Simulation summary

Compound & Symmetry & Case & Functional & Remark & Result \\
\hline
Na2HgSiS4 & #121 & [110] axis strained uniaxially by -4.5% & PBEsol & - & wavenumber of the lowest-lying optical phonon at the Brillouin zone centre (negative if imaginary) 37.35 cm-1 \\
MoCu2Ag & #123 & - & PBEsol & without LO-TO splitting & highest Γ-point phonon frequency 237 cm-1 \\
ordered Cd0.25Zn0.75Te & #25 & - & PET-OMat-S+D3(BJ) (machine-learned potential) & - & mean phonon thermal conductivity κ_ph at a temperature of 300 K 6.534 W/mK; average lattice thermal conductivity of the isotopically pure crystal at 300 K 6.673 W/mK \\
CrGeN2 & P63/mmc & - & OFR2 & - & atomic volume 10.1 Å³/atom \\